A Ga atom (with a share of the trapped electrons; neighbours O at 1.88, 1.97 and 1.99 Å; nearest metal Ga at 2.63 Å; 1.53 Å from the defect) at an O vacancy (charge 0; the missing O was bonded to 3 Ga; nearest metals Ga at 1.5 Å, Ga at 1.7 Å, Ga at 1.9 Å, Ga at 3.6 Å and Ga at 3.6 Å) in amorphous In-Ga-O with In:Ga = 1:5 was studied in LAK ΔSCF on r²SCAN geometries (remark: not checked against measurements; a learned potential made the glass), where its core-level Ga 2p binding-energy shift (relative to its element's mean in the defect-free film) equals -0.35 eV. Within PBEsol ΔSCF on r²SCAN geometries, a Cl_O-S_O pair in monoclinic Ga2O3 (charge +1, on the O site with 3 Ga at 1.84 to 1.94 Å, atom: Ga with 4 O at 1.90 to 2.07 Å, 1 S at 2.29 Å and 1 Cl at 2.47 Å, 2.3 Å from the defect) (remark: such values missed their lab check, which had only other elements) is found to have a core-level Ga 2p binding-energy shift (relative to the same site in the perfect crystal) of 0.66 eV and a core-level Ga 2p binding-energy shift (relative to the mean over Ga's sites in the perfect crystal) of 0.60 eV. Within r²SCAN ΔSCF, a Ga atom (neighbours O at 1.81, 1.82, 1.84 and 1.89 Å; nearest metal Zn at 3.03 Å) in amorphous Ga-Zn-O with Ga:Zn = 1:1 (defect-free, melt-quenched sample 8) (remark: not checked against measurements; a learned potential made the glass) is found to have a core-level Ga 2p binding-energy shift (relative to its element's mean in the defect-free film) of 0.34 eV. A Ga atom (bonded to 3 N at 1.85 to 1.87 Å; 2.4 Å from the defect's centre; 1.8 Å into the GaN from the interface at the N face (000-1) of GaN) at an N vacancy (charge +3; 0.9 Å into the GaN from the interface at the N face (000-1) of GaN) in a stack of Al2O3 on (0001)-oriented GaN was studied in r²SCAN ΔSCF on HSE06 geometries (remark: atoms' shifts narrowly missed their lab check; one small model of the interface; the glass has partly ordered; a final state kept from drawing electrons into an empty level), where its core-level Ga 2p binding-energy shift (relative to the same atom without the defect) equals 1.93 eV.